Simulation summary

When Na2AgTlF6 (space group R3) (at 5 GPa) is calculated with GLLB-SC, the electron effective mass m* is 0.72 m₀.